DFT results

Within LAK on r2SCAN geometries, an H atom (of a hydroxyl; nearest O at 0.967 and 2.47 Å; its O has In at 2.20 Å (which has 6 O), In at 2.21 Å (6 O), In at 2.38 Å (5 O)) at interstitial H (charge +1; as a hydroxyl; nearest metals In at 2.6 Å, In at 2.7 Å, In at 2.7 Å, In at 3.0 Å and In at 3.1 Å) in amorphous In-Ga-Zn oxide (In:Ga:Zn = 4:1:1) (remark: such values missed their lab check, which had only other elements; a learned potential made the glass) is found to have a ²H QCC (C_Q) of 0.300 MHz and an asymmetry parameter η of the electric field gradient tensor of 0.03.

Within HSE06 on r2SCAN geometries, an H atom (neighbours Ga at 1.53 Å (which has 3 O); nearest O at 2.26 and 2.64 Å) at an O vacancy with one H 3.0 Å away (charge -1; as H on metal; the missing O was bonded to 2 Ga and 1 Zn; the metals nearest to the vacant site are Zn at 1.8 Å, In at 2.0 Å, In at 2.5 Å, Ga at 3.3 Å and Ga at 3.5 Å) in In-Ga-Zn oxide (amorphous, 2:3:1 metal atomic ratio) (remark: such values missed their lab check, which had only other elements; a learned potential made the glass; metals trap two of the electrons, and in HSE06 such forms are almost never as stable as charge +1; includes a lasting rearrangement of the glass) is found to have a ²H QCC (C_Q) of 0.086 MHz and an asymmetry parameter η of the electric field gradient tensor of 0.05.

An H atom (neighbours Zn at 1.60 Å (which has 4 O), Zn at 1.97 Å (4 O); nearest O at 2.40 and 2.69 Å) at interstitial H (charge -1; as H on metal; nearest metals Zn at 1.6 Å, Zn at 2.0 Å, Zn at 2.4 Å, Ga at 2.5 Å and Ga at 2.9 Å) in a-GaZnO (Ga:Zn = 1:2) was studied in LAK on r2SCAN geometries (remark: such values missed their lab check, which had only other elements; a learned potential made the glass; usually not the lowest form at this charge; includes a lasting rearrangement of the glass), where its ²H QCC (C_Q) equals 0.056 MHz and its asymmetry parameter η of the electric field gradient tensor equals 0.30.

Within HSE06 on r2SCAN geometries, an H atom (of a hydroxyl; nearest O at 0.975 and 1.92 Å; its O has In at 2.10 Å (which has 6 O), In at 2.26 Å (6 O), In at 2.32 Å (5 O); H at 2.17 Å) at two interstitial H from a split H2 (charge 0; as one H on metal and a hydroxyl; the metals nearest to either H are In at 1.9 Å, In at 2.0 Å, In at 2.5 Å, In at 2.6 Å and In at 2.7 Å) in In-Ga-Zn oxide (amorphous, 10:1:1 metal atomic ratio) (remark: such values missed their lab check, which had only other elements; a learned potential made the glass) is found to have a ²H QCC (C_Q) of 0.264 MHz and an asymmetry parameter η of the electric field gradient tensor of 0.04.

Within LAK on r2SCAN geometries, an H atom (of a hydroxyl; nearest O at 0.986 and 2.05 Å; its O has Ga at 1.97 Å (which has 4 O), In at 2.34 Å (5 O), In at 2.64 Å (6 O)) at an O vacancy holding two H (charge +2; as one H on metal and a hydroxyl; the missing O was bonded to 2 In and 2 Ga; nearest metals Ga at 1.8 Å, In at 2.4 Å, Ga at 2.4 Å, In at 2.4 Å and Ga at 3.4 Å) in a-InGaO (In:Ga = 3:1) (remark: such values missed their lab check, which had only other elements; a learned potential made the glass) is found to have a ²H QCC (C_Q) of 0.236 MHz and an asymmetry parameter η of the electric field gradient tensor of 0.06.

An H atom (neighbours Zn at 1.64 Å (which has 3 O), In at 2.03 Å (4 O); nearest O at 2.68 and 2.77 Å) at an O vacancy holding one H (charge -1; as H on metal; the missing O was bonded to 2 In and 2 Zn; nearest metals In at 1.7 Å, In at 2.1 Å, Zn at 2.3 Å, Zn at 2.3 Å and In at 3.2 Å) in In-Ga-Zn oxide (amorphous, 4:2:3 metal atomic ratio) was studied in DFT (r2SCAN) (remark: such values missed their lab check, which had only other elements; a learned potential made the glass; metals trap two of the electrons, and in HSE06 such forms are almost never as stable as charge +1), where its ²H QCC (C_Q) equals 0.064 MHz and its asymmetry parameter η of the electric field gradient tensor equals 0.14.

An H atom (neighbours Ga at 1.52 Å (which has 3 O); nearest O at 2.60 and 2.65 Å) at an O vacancy holding one H (charge -1; as H on metal; the missing O was bonded to 1 In, 1 Ga and 1 Zn; nearest metals In at 1.7 Å, Ga at 1.8 Å, Ga at 2.7 Å, Ga at 3.1 Å and In at 3.7 Å) in In-Ga-Zn oxide (amorphous, 3:2:1 metal atomic ratio) was studied in DFT (r2SCAN) (remark: such values missed their lab check, which had only other elements; a learned potential made the glass; metals trap two of the electrons, and in HSE06 such forms are almost never as stable as charge +1; includes a lasting rearrangement of the glass), where its ²H QCC (C_Q) equals 0.086 MHz and its asymmetry parameter η of the electric field gradient tensor equals 0.02.

Within DFT (r2SCAN), an H atom (neighbours Zn at 1.61 Å (which has 3 O), Zn at 1.64 Å (3 O); nearest O at 2.53 and 2.78 Å) at an O vacancy holding two H (charge 0; as two H on metals; the missing O was bonded to 4 Zn; nearest metals Zn at 1.6 Å, Zn at 2.1 Å, Zn at 2.1 Å, Zn at 2.7 Å and Zn at 3.5 Å) in a-GaZnO (Ga:Zn = 1:5) (remark: such values missed their lab check, which had only other elements; a learned potential made the glass; includes a lasting rearrangement of the glass) is found to have a ²H QCC (C_Q) of 0.087 MHz and an asymmetry parameter η of the electric field gradient tensor of 0.24.

Within DFT (r2SCAN), an H atom (neighbours Zn at 1.57 Å (which has 2 O), In at 2.09 Å (4 O); nearest O at 2.77 and 2.82 Å) at an O vacancy with one H 3.7 Å away (charge -1; as H on metal; the missing O was bonded to 1 In and 2 Zn; the metals nearest to the vacant site are In at 1.7 Å, Zn at 1.8 Å, Zn at 1.9 Å, Zn at 2.5 Å and Zn at 3.2 Å) in low-density a-InGaZnO4 (ρ = 5.24 g/cm³) (remark: such values missed their lab check, which had only other elements; a learned potential made the glass; metals trap two of the electrons, and in HSE06 such forms are almost never as stable as charge +1) is found to have a ²H QCC (C_Q) of 0.065 MHz and an asymmetry parameter η of the electric field gradient tensor of 0.26.

Within HSE06 on r2SCAN geometries, an H atom (neighbours Ga at 1.55 Å (which has 3 O), Ga at 2.13 Å (3 O); nearest O at 2.69 and 2.76 Å) at an O vacancy holding one H (charge -1; as H on metal; the missing O was bonded to 3 Ga; nearest metals Ga at 1.6 Å, Ga at 2.1 Å, Ga at 2.2 Å, Zn at 3.2 Å and Ga at 3.6 Å) in a-GaZnO (Ga:Zn = 5:1) (remark: such values missed their lab check, which had only other elements; a learned potential made the glass; metals trap two of the electrons) is found to have a ²H QCC (C_Q) of 0.085 MHz and an asymmetry parameter η of the electric field gradient tensor of 0.10.

An H atom (neighbours Ga at 1.60 Å (which has 4 O), Zn at 1.79 Å (3 O); nearest O at 2.38 and 2.43 Å) at an O vacancy holding two H (charge 0; as two H on metals; the missing O was bonded to 2 Ga and 2 Zn; nearest metals Zn at 1.7 Å, Ga at 2.0 Å, Ga at 2.2 Å, Zn at 2.4 Å and Zn at 3.5 Å) in a-GaZnO (Ga:Zn = 2:1) was studied in DFT (r2SCAN) (remark: such values missed their lab check, which had only other elements; a learned potential made the glass), where its ²H QCC (C_Q) equals 0.090 MHz and its asymmetry parameter η of the electric field gradient tensor equals 0.03.

Within LAK on r2SCAN geometries, an H atom (of a hydroxyl; nearest O at 0.987 and 1.81 Å; its O has In at 2.19 Å (which has 5 O), In at 2.27 Å (6 O), In at 2.29 Å (6 O)) at interstitial H (charge +1; as a hydroxyl; nearest metals In at 2.6 Å, In at 2.7 Å, In at 2.8 Å, Zn at 3.0 Å and In at 3.1 Å) in amorphous In-Zn oxide (In:Zn = 1:1) (remark: such values missed their lab check, which had only other elements; a learned potential made the glass) is found to have a ²H QCC (C_Q) of 0.231 MHz and an asymmetry parameter η of the electric field gradient tensor of 0.02.

Within HSE06 on r2SCAN geometries, an H atom (of a hydroxyl; nearest O at 0.983 and 1.71 Å; its O has Ga at 1.86 Å (which has 5 O), Zn at 1.94 Å (4 O)) at interstitial H (charge -1; as a hydroxyl; nearest metals Zn at 2.4 Å, Ga at 2.5 Å, Ga at 2.6 Å, Zn at 2.7 Å and Ga at 3.0 Å) in amorphous Ga-Zn oxide (Ga:Zn = 1:1) (remark: such values missed their lab check, which had only other elements; a learned potential made the glass; metals trap two of the electrons; includes a lasting rearrangement of the glass) is found to have a ²H QCC (C_Q) of 0.232 MHz and an asymmetry parameter η of the electric field gradient tensor of 0.06.

Within HSE06 on r2SCAN geometries, an H atom (neighbours Zn at 1.61 Å (which has 3 O), Zn at 1.86 Å (4 O); nearest O at 2.46 and 2.51 Å) at an O vacancy holding one H (charge -1; as H on metal; the missing O was bonded to 2 In and 2 Zn; nearest metals In at 1.4 Å, In at 2.3 Å, Zn at 2.4 Å, Zn at 3.1 Å and Zn at 3.1 Å) in In-Ga-Zn oxide (amorphous, 2:1:3 metal atomic ratio) (remark: such values missed their lab check, which had only other elements; a learned potential made the glass; it may ionize in a larger cell; metals trap two of the electrons, and in HSE06 such forms are almost never as stable as charge +1) is found to have a ²H QCC (C_Q) of 0.049 MHz and an asymmetry parameter η of the electric field gradient tensor of 0.67.

Within DFT (r2SCAN), an H atom (of a hydroxyl; nearest O at 0.964 and 2.39 Å; its O has Ga at 1.97 Å (which has 5 O), Ga at 2.10 Å (5 O), Ga at 2.23 Å (5 O)) at interstitial H (charge -1; as a hydroxyl; nearest metals Ga at 2.6 Å, Ga at 2.6 Å, Ga at 2.7 Å, Ga at 2.8 Å and Ga at 3.0 Å) in a-InGaO (In:Ga = 1:5) (remark: such values missed their lab check, which had only other elements; a learned potential made the glass; metals trap two of the electrons, and in HSE06 such forms are almost never as stable as charge +1; includes a lasting rearrangement of the glass) is found to have a ²H QCC (C_Q) of 0.301 MHz and an asymmetry parameter η of the electric field gradient tensor of 0.03.

Within DFT (r2SCAN), an H atom (neighbours Ga at 1.59 Å (which has 4 O); nearest O at 2.64 and 2.69 Å) at an O vacancy holding one H (charge +1; as H on metal; the missing O was bonded to 1 In and 2 Ga; nearest metals Ga at 1.8 Å, In at 2.3 Å, Zn at 2.8 Å, Zn at 2.8 Å and Zn at 3.1 Å) in In-Ga-Zn oxide (amorphous, 1:2:1 metal atomic ratio) (remark: such values missed their lab check, which had only other elements; a learned potential made the glass) is found to have a ²H QCC (C_Q) of 0.067 MHz and an asymmetry parameter η of the electric field gradient tensor of 0.15.